r2SCAN+U predicts that MgVO$_3$ in #63 has an electron density of states mass of 8.1 m_e, an effective density of conduction states at 300 K of 5.8e+20 per cm³, a distance to the next conduction band of its spin of 0.10 eV, a hole density of states mass of 36 m_e, an effective density of valence states at 300 K of 5.3e+21 per cm³ and a distance to the next valence band of its spin of 0.00 eV.